Calculations on C2I4O2Pt2 (C2/c, No. 15) ((001) in-plane biaxial strain of -1.5%) with optB88-vdW yield a calculated smallest direct gap of 1.555 eV. Calculations on Ta2MoO8 (Cmm2) with PBEsol+U yield a calculated smallest direct gap of 1.447 eV. Calculations on InNaSb (P1, No. 1) with DFT (r2SCAN) yield a calculated smallest direct gap of 0.415 eV. Calculations on Zn5HgSe3Te3 (P3m1) (at 0.5 GPa) with HSE12 yield a calculated smallest direct gap of 1.539 eV and a median energy of the optical transitions of 5.833 eV. Calculations on PtZr2HfS8 (P2/m, No. 10) (with the lattice vectors of HfZr2PtSe8) with SCAN yield a calculated smallest direct gap of 1.622 eV. With r²SCANh, we obtain for PbGeSi4N8 (I-4, No. 82) (sheared by +3% between the [100] and [001] axes) a calculated smallest direct gap of 3.318 eV. Calculations on ordered Sc2Se1.5Te1.5 (R-3m, No. 166) with r²SCAN+D3(BJ) yield a calculated smallest direct gap of 1.270 eV. With r²SCAN0, we obtain for GeSb4S7 (P-3m1, No. 164) a calculated smallest direct gap of 1.532 eV.